| Formula | System | Functional | Remark | q(E_F = E_VBM), a-InGa3Zn2O8 [e] | q at E_F = E_CBM of amorphous InGa3Zn2O8 [e] |
|---|---|---|---|---|---|
| Zn_Hf near the a-HfO2/a-InGa3Zn2O8 interface | 1.7 Å into the amorphous HfO2 from interface 1, at a site bonded to 6 O | r²SCAN | one site in one model; shallow levels aren't counted | 0.00 | -2 |